Task: estimate the ωB97M-V//ωB97X-D3(BJ) result for the gas-phase dissociation GaBr3(thf)⁺ → GaBr2(thf)⁺ + Br (thf: tetrahydrofuran) (remark: not checked against measurements).
Answer: 0 K dissociation energy 0.71 eV

Task: estimate the ωB97M-V//ωB97X-D3(BJ) result for the gas-phase dissociation HfCl3(OSiMe3)⁺ → HfCl2(OSiMe3) + Cl⁺ (remark: not checked against measurements).
Answer: 0 K dissociation energy 8.73 eV

Task: estimate the ωB97M-V//ωB97X-D3(BJ) result for the gas-phase fragmentation of the SiF anion to F⁻ and neutral Si (remark: not checked against measurements).
Answer: 0 K dissociation energy 3.54 eV

Task: estimate the ωB97M-V//ωB97X-D3(BJ) result for anion dissociation (RhCl4⁻ → RhCl3 + Cl⁻, gas phase) (remark: not checked against measurements; a ground state's spin is unsure).
Answer: 0 K dissociation energy 3.08 eV

Q: What does ωB97M-V//ωB97X-D3(BJ) give for the gas-phase dissociation CF3CH2OCF2CHF2⁻ (in loosely held pieces) → CHF2CF2OCH2⁻ + CF3 (parent molecule: 1,1,2,2-tetrafluoroethyl 2,2,2-trifluoroethyl ether) (remark: not checked against measurements)?
A: The 0 K dissociation energy is 3.82 eV.

Q: What does ωB97M-V//ωB97X-D3(BJ) give for the gas-phase dissociation Nb(NtBu)F⁻ → Nb(NtBu) + F⁻ (remark: not checked against measurements; a ground state's spin is unsure)?
A: The 0 K dissociation energy is 3.91 eV.

Task: estimate the ωB97M-V//ωB97X-D3(BJ) result for CoHCl⁺(g) dissociating from its rearranged geometry to CoH(g) and Cl⁺(g) (remark: not checked against measurements).
Answer: 0 K dissociation energy 8.44 eV

Q: What does ωB97M-V//ωB97X-D3(BJ) give for the unimolecular decomposition GeFBr⁻ → F + GeBr⁻ in vacuum (remark: not checked against measurements)?
A: The 0 K dissociation energy is 5.27 eV.

Task: estimate the ωB97M-V//ωB97X-D3(BJ) result for the gas-phase dissociation NiCp(allyl)⁺ (rearranged) → NiCp⁺ + allyl (remark: not checked against measurements; the double hybrid and the other functionals disagree).
Answer: 0 K dissociation energy 2.99 eV

Task: estimate the ωB97M-V//ωB97X-D3(BJ) result for the gas-phase dissociation AcOH⁺ → CH2C(O)OH⁺ (rearranged) + H (parent molecule: acetic acid) (remark: not checked against measurements).
Answer: 0 K dissociation energy 1.89 eV

Task: estimate the ωB97M-V//ωB97X-D3(BJ) result for the gas-phase dissociation nBuSH⁺ → nPr + CH2SH⁺ (parent molecule: 1-butanethiol) (remark: not checked against measurements).
Answer: 0 K dissociation energy 2.04 eV

Q: What does ωB97M-V//ωB97X-D3(BJ) give for IrF3⁺ → F⁺ + IrF2 in the gas phase (remark: not checked against measurements; a ground state's spin is unsure)?
A: The 0 K dissociation energy is 9.58 eV.

Q: What does ωB97M-V//ωB97X-D3(BJ) give for the gas-phase dissociation TaEtCl⁺ (rearranged) → TaEt + Cl⁺ (remark: not checked against measurements)?
A: The 0 K dissociation energy is 11.15 eV.

Q: What does ωB97M-V//ωB97X-D3(BJ) give for the reaction Hf(SH)2⁺(g) → Hf(SH)⁺(g) + SH(g) (remark: not checked against measurements; spin-contaminated)?
A: The 0 K dissociation energy is 3.53 eV.

Task: estimate the ωB97M-V//ωB97X-D3(BJ) result for the gas-phase dissociation SnMe3Br⁺ → SnMe2Br + CH3⁺ (remark: not checked against measurements).
Answer: 0 K dissociation energy 3.57 eV

Q: What does ωB97M-V//ωB97X-D3(BJ) give for the gas-phase dissociation Mo(NtBu)(NMe2)2⁺ → Mo(NtBu)(NMe2)⁺ + NMe2 (remark: not checked against measurements; a ground state's spin is unsure)?
A: The 0 K dissociation energy is 3.74 eV.

Q: What does ωB97M-V//ωB97X-D3(BJ) give for the gas-phase dissociation MoO2Cl2(OH2)⁺ → MoOCl2(OH2) + O⁺ (remark: not checked against measurements)?
A: The 0 K dissociation energy is 8.68 eV.

Task: estimate the ωB97M-V//ωB97X-D3(BJ) result for anion dissociation (AuBr2⁻ → AuBr + Br⁻, gas phase) (remark: not checked against measurements; includes a large, rough spin-orbit shift).
Answer: 0 K dissociation energy 3.13 eV

Q: What does ωB97M-V//ωB97X-D3(BJ) give for the gas-phase dissociation RuEt(CO)2⁻ → Ru(CO)2 + C2H5⁻ (remark: not checked against measurements; unsure, as CCSD(T) disagrees)?
A: The 0 K dissociation energy is 4.37 eV.

Task: estimate the ωB97M-V//ωB97X-D3(BJ) result for the gas-phase dissociation OsMe2⁻ → OsMe⁻ + CH3 (remark: not checked against measurements; a ground state's spin is unsure).
Answer: 0 K dissociation energy 2.90 eV

Q: What does ωB97M-V//ωB97X-D3(BJ) give for the gas-phase dissociation Zr(OMe)3(SMe)⁺ → Zr(OMe)3⁺ + SMe (remark: not checked against measurements)?
A: The 0 K dissociation energy is 1.60 eV.

Q: What does ωB97M-V//ωB97X-D3(BJ) give for the gas-phase reaction TiCl3(OH)⁻ → TiCl3⁻ + OH (remark: not checked against measurements; unsure, as CCSD(T) disagrees)?
A: The 0 K dissociation energy is 4.58 eV.

Task: estimate the ωB97M-V//ωB97X-D3(BJ) result for the gas-phase dissociation Si(NMe2)3(OiPr)⁺ → Si(NMe2)2(OiPr) + NMe2⁺ (remark: not checked against measurements; a ground state's spin is unsure; the ion is taken intact, though it has a lower isomer).
Answer: 0 K dissociation energy 5.98 eV

Q: What does ωB97M-V//ωB97X-D3(BJ) give for the gas-phase dissociation TiCpBr⁻ → TiBr + Cp⁻ (remark: not checked against measurements; a ground state's spin is unsure)?
A: The 0 K dissociation energy is 3.38 eV.

Task: estimate the ωB97M-V//ωB97X-D3(BJ) result for the splitting of CF3SH⁺ in vacuum into neutral CF3 and the SH cation (parent molecule: trifluoromethanethiol) (remark: not checked against measurements).
Answer: 0 K dissociation energy 3.09 eV

Q: What does ωB97M-V//ωB97X-D3(BJ) give for the unimolecular decomposition SiFCl2I⁻ → Cl + SiFClI⁻ in vacuum (remark: not checked against measurements)?
A: The 0 K dissociation energy is 2.72 eV.

Q: What does ωB97M-V//ωB97X-D3(BJ) give for the gas-phase dissociation GeCl2(C2H4)⁻ → GeCl(C2H4) + Cl⁻ (remark: not checked against measurements)?
A: The 0 K dissociation energy is 1.42 eV.

Task: estimate the ωB97M-V//ωB97X-D3(BJ) result for the gas-phase dissociation HfCl3(StBu)⁻ → HfCl2(StBu)⁻ + Cl (remark: not checked against measurements; a ground state's spin is unsure; spin-contaminated).
Answer: 0 K dissociation energy 5.31 eV

Q: What does ωB97M-V//ωB97X-D3(BJ) give for the breakup of the free Pt(PF3)3⁻ ion into separated Pt(PF3)2 and PF3⁻ fragments (remark: not checked against measurements)?
A: The 0 K dissociation energy is 3.37 eV.

Task: estimate the ωB97M-V//ωB97X-D3(BJ) result for the gas-phase reaction PtBr(CO)⁻ → PtBr⁻ + CO (remark: not checked against measurements; includes a large, rough spin-orbit shift; unsure, as CCSD(T) disagrees).
Answer: 0 K dissociation energy 3.68 eV

Task: estimate the ωB97M-V//ωB97X-D3(BJ) result for the gas-phase dissociation Ni(MeCp)(allyl)⁺ (rearranged) → Ni(allyl) + MeCp⁺ (remark: not checked against measurements; a ground state's spin is unsure).
Answer: 0 K dissociation energy 5.09 eV

Task: estimate the ωB97M-V//ωB97X-D3(BJ) result for anion dissociation (SbHF2⁻ → SbHF + F⁻, gas phase) (remark: not checked against measurements).
Answer: 0 K dissociation energy 2.39 eV